First-principles data

[SG4] Sn3Ge3SeS3Te2 [Cm] (remark: doubtful: it includes the strain energy of another functional's geometry): mixing enthalpy with respect to Cm Sn3Ge3Se4Te2 and Cm Sn3Ge3S4Te2 = 5.955 meV atom⁻¹